DFT results

formula  case  theory  remark  ⁶⁷Zn quadrupolar coupling constant CQ [MHz]  η  net spin within the atom's Voronoi cell [electrons]  spin-up minus spin-down s occupation in the atom's PAW sphere [electrons]  p-projected spin magnetization within the atom's PAW sphere [electrons]  integrated d spin density inside the atomic PAW sphere [electrons]
wurtzite ZnO  O monovacancy (VO), charge +1, spin 1/2, about C3v symmetry, nucleus: Zn with 3 O at 1.92 Å, 3.41 Å from the atom with the most spin  DFT-HSE06  this charge is never the stable one  49.7  0.00  0.134  0.010  0.019  0.008